Calculated properties

formula  symmetry  system  functional  result
Ru2CuAl(100) surface  Pmn2_1  8.6 Å film  PW91  mean density of states in a window of roughly ±0.2 eV centred on E_F 0.883 states/eV per atom
cubic BAs(110) surface  -  5.1 Å film  DFT-PBEsol  surface formation energy 1.71 J/m2